Simulation summary

Calculations on Cu2CoMn3P6O24 (space group P1, triclinic) with r2SCAN+U yield a Vzz at the Co nucleus of 16.4 ×10²¹ V/m², an asymmetry parameter of the electric field gradient at Co of 0.88, a Co NQCC (absolute value) of 167 MHz and a highest nuclear quadrupole resonance frequency of cobalt of 32.8 MHz.
With r2SCAN meta-GGA, we obtain for Ag6ZnSn (space group P-1) a Vzz at the Zn nucleus of 5.64 ×10²¹ V/m², an asymmetry parameter of the electric field gradient at Zn of 0.02, a Zn NQCC (absolute value) of 16.6 MHz, a highest nuclear quadrupole resonance frequency of zinc of 4.99 MHz, a Vzz at the Sn nucleus of 9.54 ×10²¹ V/m² and an asymmetry parameter of the electric field gradient at Sn of 0.04.
With r2SCAN meta-GGA, we obtain for SnBi2SrO6 (space group R3, rhombohedral) a Vzz at the Sr nucleus of 7.57 ×10²¹ V/m², an asymmetry parameter of the electric field gradient at Sr of 0.00, a Sr NQCC (absolute value) of 55.9 MHz, a highest nuclear quadrupole resonance frequency of strontium of 9.31 MHz, a Vzz at the Sn nucleus of 3.54 ×10²¹ V/m² and an asymmetry parameter of the electric field gradient at Sn of 0.00.
Calculations on C11H9BrCl2O2 (space group P-1, triclinic) with r2SCAN+rVV10 yield a Vzz at the Br nucleus of 73.0 ×10²¹ V/m², an asymmetry parameter of the electric field gradient at Br of 0.02, a Br NQCC (absolute value) of 545 MHz and a highest nuclear quadrupole resonance frequency of bromine of 273 MHz.